formula	symmetry	system	experiment	functional	calculated lowest direct bandgap [eV]
Ge3Si3N8	R3	+1.5% uniaxial strain along [0001]	-	PBEsol	2.999
magnesium selenide	P63mc	-	MgSe (zinc blende, F-43m): band gap = 4.05 eV (300 K)	PBEsol	2.403
GaNO4	I-4	-	-	HSE06@PBE	6.934
wurtzite MgO	P63mc	on the lattice of ZnO	unstrained MgO (magnesia, Fm-3m): band gap = 7.8 eV	GW (G0W0 from PBE)	5.895